DFT results

Crystal  Space group  System  Theory  Remark  Result
Ac4AsTe3  Cmmm  -  r2SCAN+rVV10  -  V/N 36.1 Å3/atom
Zn3Pd5Sr4  P-6m2, No. 187  boron interstitial defect  r2SCAN  with one Pd atom pushed out of its site  ΔV_rel(B_i) -13.1 Å³